Within DFT-r2SCAN, Rb2Al2As2O (C2/m) (remark: doubtful) is found to have a hole effective mass m_h* harmonically averaged over directions of 0.492 m_e. Within DFT-PBEsol, Li2BaSiO4 (I-42m) (-2% biaxial strain in the (100) plane) (remark: doubtful) is found to have a hole effective mass m_h* harmonically averaged over directions of 1.141 m_e. BeCd5S3Te3 (Cm) ((001) in-plane biaxial strain of -3.6%) was studied in DFT-r2SCAN, where its hole effective mass m_h* harmonically averaged over directions equals 0.353 m_e and its mean in-plane stress (negative in compression) equals -2.673 GPa. Within revTPSS, La2Sn2O7 (Fd-3m) (-2% uniaxial strain along [001]) is found to have a hole effective mass m_h* harmonically averaged over directions of 0.985 m_e, an energy difference ΔE with respect to the unstrained lattice of 3.623 meV atom⁻¹ and a uniaxial stress (+ tensile, − compressive) of -3.861 GPa. the uranium cadmium oxide UCdO4 (R-3m) was studied in optB88-vdW, where its hole effective mass m_h* harmonically averaged over directions equals 1.423 m_e. RbCoO2 (P63/mmc) was studied in LDA (VWN), where its hole effective mass m_h* harmonically averaged over directions equals 5.526 m_e. RbBaHgBi intermetallic (F-43m) was studied in TM, where its hole effective mass m_h* harmonically averaged over directions equals 0.365 m_e. FeCdRbCsH6 (P3m1) was studied in DFT (LDA) (remark: doubtful), where its hole effective mass m_h* harmonically averaged over directions equals 7.037 m_e. the rubidium lanthanum bismuth sulfide Rb2LaBiS4 (P2/m) was studied in MS2, where its hole effective mass m_h* harmonically averaged over directions equals 0.714 m_e. Within DFT-PBEsol, chalcopyrite InLiSe2 (I-42d) is found to have a hole effective mass m_h* harmonically averaged over directions of 0.445 m_e. Within DFT-r2SCAN, the zinc scandium aluminum oxide Zn2Sc3AlO8 (R-3m) is found to have a hole effective mass m_h* harmonically averaged over directions of 1.018 m_e. Within DFT-r2SCAN, CsNaTlBi intermetallic (R3m) is found to have a hole effective mass m_h* harmonically averaged over directions of 0.396 m_e. the scandium niobium fluoride ScNbF8 (Amm2) was studied in rev-vdW-DF2 (remark: doubtful), where its hole effective mass m_h* harmonically averaged over directions equals 4.022 m_e. Within DFT-r2SCAN, the barium aluminum oxide Ba2Al2O5 (P4/mmm) (under 10 GPa pressure) (remark: doubtful) is found to have a hole effective mass m_h* harmonically averaged over directions of 1.006 m_e. C6FI2N3O6 (C2) was studied in HSE06+D3(BJ) (remark: doubtful), where its hole effective mass m_h* harmonically averaged over directions equals 5.561 m_e. MgSn2S2Se (I4mm) was studied in DFT (LDA) (remark: doubtful: the gap is so narrow that the bands may be inverted), where its hole effective mass m_h* harmonically averaged over directions equals 0.124 m_e. Within DFT (LDA), ordered AlP0.2Sb0.8 (R3m) ((0001) in-plane biaxial strain of +1%) (remark: doubtful: the gap is so narrow that the bands may be inverted) is found to have a hole effective mass m_h* harmonically averaged over directions of 0.187 m_e. Within DFT-PBEsol, the rubidium lanthanum selenide RbLaSe2 (R-3m) (keeping the RbLaS2 lattice) is found to have a hole effective mass m_h* harmonically averaged over directions of 0.545 m_e, a Voigt–Reuss–Hill shear modulus of 24.58 GPa, a VRH-averaged elastic modulus E of 64.26 GPa, a C11 of 91.29 GPa and a C12 of 33.98 GPa. Within DFT-r2SCAN, ordered Ba0.25Sr0.25Ca0.5Se2 (P422) is found to have a hole effective mass m_h* harmonically averaged over directions of 0.441 m_e. Within r²SCAN+D3(BJ), C6H10F6N2Si (P2/c) (under 4 GPa pressure) is found to have a hole effective mass m_h* harmonically averaged over directions of 3.879 m_e. Within DFT-PBEsol, the hafnium tungsten oxide HfWO5 (C2/m) ([001] axis strained by +1%, remaining dimensions unchanged) is found to have a hole effective mass m_h* harmonically averaged over directions of 2.206 m_e, an energy difference ΔE with respect to the unstrained lattice of 1.314 meV atom⁻¹ and a uniaxial stress (+ tensile, − compressive) of 3.384 GPa. the gallium gold oxide Ga3AuO6 (P-1) was studied in DFT-PBEsol, where its hole effective mass m_h* harmonically averaged over directions equals 2.312 m_e. Within DFT-PBEsol, the gallium indium phosphide Ga2InP3 (P3m1) is found to have a hole effective mass m_h* harmonically averaged over directions of 0.239 m_e. Within DFT-r2SCAN, Be2Zn3S3Te2 (R3m) (+3.6% shear strain between [0001] and [1-100]) is found to have a hole effective mass m_h* harmonically averaged over directions of 0.320 m_e, an energy difference ΔE with respect to the unstrained lattice of 2.473 meV atom⁻¹ and a shear stress τ of 1.052 GPa. Al2SnTe (I-42d) was studied in DFT-r2SCAN, where its hole effective mass m_h* harmonically averaged over directions equals 0.216 m_e, its Voigt–Reuss–Hill shear modulus equals 26.43 GPa, its VRH-averaged elastic modulus E equals 66.73 GPa, its C11 equals 70.44 GPa and its C12 equals 36.15 GPa. Within vdW-DF-cx, C4H9Cl2F3O3PSeSb (P2_1/c) is found to have a hole effective mass m_h* harmonically averaged over directions of 3.243 m_e. Within DFT-PBEsol, Te2SeSO8 (Cm) ([010] axis strained uniaxially by +1%) (remark: doubtful) is found to have a hole effective mass m_h* harmonically averaged over directions of 2.812 m_e. Within DFT-r2SCAN, Ag3PS4 (Pmn2_1) ([010] axis strained uniaxially by -1.2%) is found to have a hole effective mass m_h* harmonically averaged over directions of 0.881 m_e, an energy difference ΔE with respect to the unstrained lattice of 0.210 meV atom⁻¹ and a uniaxial stress (+ tensile, − compressive) of -0.221 GPa. the cesium thallium gallium oxide Cs3Tl2GaO6 (C2/m) (+1.5% biaxial strain in (010), no Poisson relaxation) was studied in HLE16 (remark: doubtful), where its hole effective mass m_h* harmonically averaged over directions equals 3.166 m_e. dolomite CaMgC2O6 (R-3) was studied in DFT-HSE06 (remark: doubtful), where its hole effective mass m_h* harmonically averaged over directions equals 3.877 m_e. Sr2AlNbO6 (Fm-3m) (+3% biaxial strain in the (001) plane, other dimensions held) was studied in DFT-r2SCAN (remark: doubtful), where its hole effective mass m_h* harmonically averaged over directions equals 1.234 m_e. the sodium copper vanadium sulfide NaCu2VS4 (P-42m) (keeping the NaCu2VSe4 lattice) was studied in DFT-PBEsol (remark: doubtful), where its hole effective mass m_h* harmonically averaged over directions equals 0.827 m_e.